PBE0-D3(BJ) predicts that the gas-phase reaction GeMe3(GeH3) → GeMe3 + GeH3 has a Ge-Ge distance to the leaving ligand in the reactant of 2.417 Å, a total WMBO to the leaving ligand of 0.94, a relaxed stretching force constant of the bond being broken of 151 N/m, a QTAIM charge of the leaving ligand in the reactant of -0.11 e and a vertical electronic dissociation energy (unrelaxed fragments) of 302 kJ mol⁻¹.

PBE0-D3(BJ) gives the gas-phase reaction AlH2(SMe) → AlH + MeSH a magnitude of the imaginary frequency at the transition state of 1012 1/cm, a d$_{TS}$(Al-H), breaking bond of 1.692 Å, a d$_{TS}$(Al-S), breaking bond of 2.394 Å and a transition-state S-H bond length (bond being formed) of 1.718 Å.

RPBE//rev-vdW-DF2 gives the surface reaction cyclo[C(CHCH)CCHCHCHCH](ads) → cyclo[C(CHCH)CCCHCHCH](ads) + H(ads) on Mo(321) an activation energy from the adsorbed reactant of 0.16 eV.

r2SCAN predicts that interstitial H near the a-Al$_2$O$_3$/a-InGa$_3$Zn$_2$O$_8$ interface (1.3 Å into the amorphous InGa3Zn2O8 from interface 2, bonded to 1 O at charge +1, bonded to 1 Ga + 1 In at charge -1) (remark: one site in one model; a metastable level in HSE06; the glass itself may hold the carrier; not converged with the cell's size; its depth differs with its charge; the same calculation in HSE06 missed its lab check) has a thermodynamic charge-state transition energy (0/-1) measured from the valence band top of amorphous InGa$_3$Zn$_2$O$_8$ of 1.13 eV.

HSE06 (relaxed in HSE06) + transition-state theory with r2SCAN prefactors predicts that interstitial hydrogen in low-density amorphous InGaZnO$_4$ (5.53 g/cm³) (mean over samples) (remark: a learned potential made the glass; the activation energy is too high, to judge by measurements) has a log10 D$_{eff}$ [cm²/s] (T = 100 °C, E$_F$ = CBM, trapping at q = -1) of -19.1, a log10 D$_{eff}$ [cm²/s] (T = 200 °C, E$_F$ = CBM, trapping at q = -1) of -15.4, a log10 D$_{eff}$ [cm²/s] (T = 300 °C, E$_F$ = CBM, trapping at q = -1) of -13.0 and a log10 D$_{eff}$ [cm²/s] (T = 400 °C, E$_F$ = CBM, trapping at q = -1) of -11.3.

PBEsol on HSE06 geometries predicts that a Cl dopant on an O site in monoclinic zirconia (P2$_1$/c, #14) (charge 0, spin 1/2, on the O site with 3 Zr at a mean 2.09 Å, about C1 symmetry, nucleus: Zr with 6 O at 2.10 to 2.27 Å and 1 Cl at 2.44 Å, with the most spin) has a Voronoi atomic spin population ρ of 0.291 electrons.

rev-vdW-DF2 predicts that Cl$_2$ on unpassivated, bare Ti(0001) (coverage 0.84 per nm², reacted: split into 2 × Cl (on Ti), 1 Cl-Cl bond opened) (remark: the program warned about an electronic state) has a shortest Cl_ads–Ti_surf bond distance of 2.46 Å.

vdW-DF2 predicts that SiMe3F adsorbed on bare Co(0001) (coverage 1.19 per nm², intact) (remark: the same calculation in r2SCAN+rVV10 missed its lab check; at best metastable, as a reacted form is lower in r2SCAN+rVV10) has an adsorption energy (negative if bound) of -0.36 eV.

r2SCAN+rVV10 predicts that one CO molecule in amorphous Si$_{28}$B$_{24}$N$_{54}$C$_8$H$_{10}$ cell representing SiBCN with 8 at.% H (remark: not checked against measurements; the glass is a bond-switching model; for the intact gas, which may also react with the glass; may be too low, as a cell with no path isn't counted) has a permeation energy barrier ΔE$_{perm}$ (top of the easiest pathway through the glass, with the free gas as zero), median value for 4 cells of 0.94 eV and a zero-point-corrected permeation barrier (maximum along the most favorable pathway through the glass, referenced to the isolated gas-phase species, median of 4 simulation cells) of 0.99 eV.

optB88-vdW//rev-vdW-DF2 gives Al(N(CH$_3$)$_3$)* → Al* + N(CH$_3$)$_3$* on the Ir(111) surface (remark: this method puts whole depositions too far uphill) a reaction energy with each species adsorbed separately of 0.44 eV.

r2SCAN ΔSCF on r2SCAN+rVV10 geometries gives an Al atom (bonded to 2 C and Cl, and to N of the surface) of intact adsorbed AlMe2Cl on bare β-Si3N4(0001) (coverage 0.67 per nm²) (remark: its lab check passed, but had no case like this; the surface is metastable, as it has a lower form; its calibration, in a metal, may not carry over; at best metastable, as a reacted form is lower) an Al 2p3/2 binding energy (referenced to the vacuum level of the adsorbate-free surface, calibrated to one measured line) of 81.04 eV.

ωB97M-V//ωB97X-D3(BJ) predicts that gas-phase ligand exchange between ScCl$_3$ and SiH$_2$I$_2$ to form ScCl$_2$I and SiH$_2$ClI (remark: not checked against measurements) has a 298 K reaction enthalpy of -2.1 kJ mol⁻¹, a reaction free energy ΔG at 100 °C and 1 bar of -7.0 kJ mol⁻¹, a reaction free energy ΔG at 200 °C and 1 bar of -8.3 kJ mol⁻¹, a reaction free energy ΔG at 300 °C and 1 bar of -9.6 kJ mol⁻¹ and a reaction free energy ΔG at 400 °C and 1 bar of -10.8 kJ mol⁻¹.